Calculated properties

WC predicts that ordered Nb3Te0.5Se0.5 (Pm-3) has a D(E) averaged from about 0.4 eV below to about 0.4 eV above EF of 0.561 states/eV per atom. r2SCAN+SOC gives Mg2Cu3Ge (R-3m) a volume per atom of 14.5 Å³ per atom. DFT (r2SCAN) predicts that Cd2Mg3ZnTe6 (P1) has a ΔHf of -0.81 eV per atom. DFT (r2SCAN) predicts that LaSc2Ni (P4/mmm) has a ΔHf of -0.19 eV per atom. r2SCAN+SOC gives ordered Ba0.5Sr0.5GaSn (P4mm) a D(E) averaged from about 0.2 eV below to about 0.2 eV above EF of 0.538 states/eV per atom. PET-OMat-S (machine-learned potential) gives ordered HgSe0.2Te0.8 (R3m) (remark: without LO-TO splitting) a top zone-centre optical mode of 148 cm^-1. hybrid DFT (HSE06) gives IrSi2 (Pnnm) a D(E) averaged from about 0.2 eV below to about 0.2 eV above EF of 0.233 states/eV per atom. HLE17 predicts that ScLiSe2 (R3m) has an electron band mass of 1.12 m_0. hybrid DFT (HSE06) predicts that ordered In0.5Ga0.5Pd (Cmcm) has a ΔHf of -0.71 eV per atom. DFT-PBEsol gives LuDyO4 (Cm) a total magnetic moment per atom of 0.83 μB/atom. DFT (r2SCAN) predicts that MgPb2SnTe4 (C2/m) has a volume per atom of 32.1 Å³ per atom. PET-OMAD-S (machine-learned potential) gives SrAgSeCl (P4/nmm) an incompressibility of 44 GPa.